{"compound": "orthorhombic Nb₃Mo₅", "space_group": "Imm2", "method": "MS1", "near-Fermi-level density of states (DOS, window half-width ≈ 0.2 eV) [states/eV per atom]": 0.496}
{"compound": "tetragonal Co₃Cu₅", "space_group": "P4/mmm", "method": "LDA", "near-Fermi-level density of states (DOS, window half-width ≈ 0.2 eV) [states/eV per atom]": 0.911, "spin polarization near EF [%]": -62.75, "largest local magnetic moment (spin contribution) [μ_B]": 1.570}
{"compound": "Ag5Cu3", "space_group": "P2/m", "system": "+1.6% biaxial strain in the (001) plane", "method": "LDA", "near-Fermi-level density of states (DOS, window half-width ≈ 0.2 eV) [states/eV per atom]": 0.312}
{"compound": "WPdTe3Se", "space_group": "P3m1", "method": "AM05", "near-Fermi-level density of states (DOS, window half-width ≈ 0.2 eV) [states/eV per atom]": 0.431}
{"compound": "tetragonal MgAu₅Sn", "space_group": "P4/mmm", "method": "HSE06", "near-Fermi-level density of states (DOS, window half-width ≈ 0.2 eV) [states/eV per atom]": 0.317}
{"compound": "tetragonal Fe₂PtAlC", "space_group": "P4/mmm", "system": "on the lattice of Fe2NiAlC", "method": "PBEsol", "near-Fermi-level density of states (DOS, window half-width ≈ 0.2 eV) [states/eV per atom]": 0.645, "spin polarization near EF [%]": -22.56, "largest local magnetic moment (spin contribution) [μ_B]": 0.403, "magnetocrystalline anisotropy energy E_MCA (positive favors an easy axis) [meV per atom]": 0.101, "magnetocrystalline anisotropy constant K (K > 0 for an easy axis) [MJ/m³]": 1.573, "orbital moment m_orb of the most strongly magnetic element [μ_B]": -0.013}
{"compound": "orthorhombic MoNi₃", "space_group": "Pmmm", "method": "LDA", "near-Fermi-level density of states (DOS, window half-width ≈ 0.2 eV) [states/eV per atom]": 1.076, "mean carrier speed at the Fermi energy [10⁵ m/s]": 2.789}
{"compound": "hexagonal HfFeSb", "space_group": "P6₃mc", "method": "r2SCAN+SOC", "near-Fermi-level density of states (DOS, window half-width ≈ 0.2 eV) [states/eV per atom]": 0.381, "largest local magnetic moment (spin contribution) [μ_B]": 1.642, "magnitude of the largest atomic orbital magnetic moment [μ_B]": 0.050}
{"compound": "PdCu2Al3", "space_group": "P4/mmm", "system": "-0.8% biaxial strain in the (001) plane", "method": "PBEsol", "near-Fermi-level density of states (DOS, window half-width ≈ 0.2 eV) [states/eV per atom]": 0.232, "mean in-plane stress (negative in compression) [GPa]": -0.810}
{"compound": "tetragonal TiNb₄", "space_group": "I4/m", "system": "at 1.5 GPa", "method": "OFR2", "near-Fermi-level density of states (DOS, window half-width ≈ 0.2 eV) [states/eV per atom]": 1.569}
{"compound": "orthorhombic MgLa₃S", "space_group": "Pmmm", "method": "r²SCAN", "near-Fermi-level density of states (DOS, window half-width ≈ 0.2 eV) [states/eV per atom]": 0.891, "G_VRH [GPa]": 15.24, "Hill-averaged Young's modulus [GPa]": 39.34, "longitudinal acoustic velocity (polycrystalline average) [km/s]": 3.305}
{"compound": "tetragonal CoPtPdNi₅", "space_group": "P4/mmm", "method": "r²SCAN", "near-Fermi-level density of states (DOS, window half-width ≈ 0.2 eV) [states/eV per atom]": 0.980, "spin polarization near EF [%]": -68.34, "largest local magnetic moment (spin contribution) [μ_B]": 2.083}
{"compound": "orthorhombic Pt₄Al₅Ge", "space_group": "Cmmm", "system": "on the lattice of Ru4Al5Ge", "method": "LAK", "near-Fermi-level density of states (DOS, window half-width ≈ 0.2 eV) [states/eV per atom]": 0.244}
{"compound": "monoclinic AgCu", "space_group": "P2₁/m", "method": "r²SCAN", "near-Fermi-level density of states (DOS, window half-width ≈ 0.2 eV) [states/eV per atom]": 0.299}
{"compound": "cubic Mo₇Ru", "space_group": "Im-3m", "system": "on the lattice of V7Ru", "method": "PBEsol", "near-Fermi-level density of states (DOS, window half-width ≈ 0.2 eV) [states/eV per atom]": 0.894, "G_VRH [GPa]": 176.2, "Hill-averaged Young's modulus [GPa]": 475.1, "elastic stiffness coefficient c11 [GPa]": 744.4, "elastic stiffness coefficient c12 [GPa]": 411.7, "elastic stiffness coefficient c44 [GPa]": 183.0}
{"compound": "hexagonal Ti₄NiGaN₂", "space_group": "P-6m2", "system": "-1% uniaxial strain along [1-100]", "method": "r²SCAN", "near-Fermi-level density of states (DOS, window half-width ≈ 0.2 eV) [states/eV per atom]": 0.669, "strain energy per atom [meV per atom]": 0.872, "uniaxial tensile stress (negative in compression) [GPa]": -2.404}